Calculated properties

r2SCAN predicts that Sc$_2$InBN$_4$ (R-3m, no. 166) (remark: doubtful: it includes the strain energy of another functional's geometry) has a formation energy of -0.60 eV/atom. PBE+D3(BJ) gives demicheleite-(Cl) (BiSCl) a mean electron effective mass of 0.79 m_e. PBEsol gives Li$_2$VSe$_2$ (Fmm2, no. 42) a volume of 20.0 Å³/atom. rev-vdW-DF2 predicts that Cs$_2$AlGaS$_4$ (C2, no. 5) (+2.4% biaxial strain in the (001) plane, other dimensions held) has a mean electron effective mass of 0.36 m_e. MS2 gives CrN (P-6m2, no. 187) a density of states within about 0.2 eV of the Fermi level of 0.722 states/eV per atom and a mean Fermi velocity of 3.373 10⁵ m/s. BLYP predicts that La3Ir2 (R-3) has a calculated band gap of 0.00 eV. PET-OMat-S (machine-learned potential) predicts that RhCo2Ni (Pmm2) (-1.2% uniaxial strain along [010]) has a volume of 11.7 Å³/atom. PET-OMAD-S (machine-learned potential) gives AgInSe$_2$ (P4/nmm, no. 129) (+1.5% biaxial strain in the (001) plane) an energy relative to the unstrained cell of 3.057 meV/atom and a mean in-plane stress, positive in tension of 1.492 GPa. r2SCAN+rVV10 predicts that WMo$_3$S$_8$ (Pmm2, no. 25) (+2% biaxial strain in the (010) plane) has a hole mass (harmonic mean over directions) of 0.652 m_e, an energy relative to the unstrained cell of 12.38 meV/atom and a mean in-plane stress, positive in tension of 5.494 GPa. PBEsol predicts that Fe$_3$Co$_3$Zn$_2$C$_2$ (P4mm, no. 99) (-2% biaxial strain in the (001) plane) has a strain normal to the (001) plane of 1.045 %. PBEsol gives InGaNAs (R3m, no. 160) a density of states within about 0.2 eV of the Fermi level of 0.105 states/eV per atom. PW91 predicts that RhCo$_4$ (I4/mmm, no. 139) has a density of states within about 0.2 eV of the Fermi level of 1.308 states/eV per atom, a spin polarisation near the Fermi level of -40.97 % and a largest spin moment on one atom of 1.710 μB. MACE-MPA-0 (machine-learned potential) gives MnFe$_2$Ni$_3$ (P4/mmm, no. 123) (+1% biaxial strain in the (001) plane) an energy relative to the unstrained cell of 1.127 meV/atom and a mean in-plane stress, positive in tension of 1.506 GPa. PET-OMAD-S (machine-learned potential) gives InGa$_2$P$_2$As (Imm2, no. 44) a volume of 22.6 Å³/atom. PBEsol predicts that TiNb (Pmm2, no. 25) has a density of states within about 0.2 eV of the Fermi level of 1.375 states/eV per atom. PBEsol predicts that TaVO$_5$ (P2/m, no. 10) (at 5 GPa) has a calculated band gap of 0.50 eV.